Within PBEsol, the neutral V$_{\mathrm{I}}$ defect (next to 2 Ge) in Cs$_2$GeI$_4$ (I4/mmm, #139) (35-atom cell, from the pure elements) is found to have a ΔE$_f$ of 2.21 eV.
The P$_{\mathrm{As}}$ defect (next to 4 Ga) in In$_2$Ga$_2$BAs$_5$ (I-4m2, #119) (1 in 25) was studied in OFR2, where its calculated electronic gap between occupied and empty levels equals 0.000 eV.
A slab model of the (110) surface of GaSnBi (about 12 Å thick, with Al for the outermost Ga) was studied in PBEsol (remark: doubtful), where its density of states within about 0.2 eV of the Fermi energy equals 0.474 states/eV per atom.
Within LDA, AlTaSe4 (P2/m) is found to have a density of states within about 0.4 eV of the Fermi energy of 0.247 states/eV per atom.
Mg$_4$SnSe$_2$STe$_2$ (Pm, #6) was studied in PBEsol, where its onset of the high-absorption region (α ≥ 10/μm) equals 1.904 eV, its power reflection coefficient at 589 nm equals 40.59 %, its real refractive index (589 nm) equals 4.292, its extinction coefficient k at 589 nm equals 0.944, its real refractive index (193 nm) equals 1.571 and its extinction coefficient k at 193 nm equals 2.499.
Within vdW-DF-cx, Sr$_2$MgGa$_3$Sn$_4$ (C222, #21) is found to have a density of states within about 0.4 eV of the Fermi energy of 0.360 states/eV per atom.
A sheet of NaH3O2 (Pbca) (2 layers) was studied in optB88-vdW, where its E$_{vac}$ − E$_{VBM}$ equals 5.87 eV.
Within PBEsol, IrNi (I4$_1$/amd, #141) is found to have an elastic stiffness constant C$_{13}$ of 239.6 GPa, an elastic stiffness constant C$_{33}$ of 504.0 GPa, an elastic stiffness constant C$_{44}$ of 185.4 GPa, a ν$_{VRH}$ of 0.298, a longitudinal acoustic velocity (polycrystalline average) of 5.494 km s⁻¹ and a v$_t$ (polycrystal) of 2.946 km s⁻¹.